First-principles data

## trigonal NbWAlC in P-3m1, substitutional Hg on the Al site (Hg$_{Al}$), substitution level 1/8
PET-OMat-S (machine-learned potential) results
substitution energy: 1.19 eV

## Nb2Mn3Pd in P63/mmc
HISS results
density of states within about 0.4 eV of the Fermi level: 0.685 states/eV per atom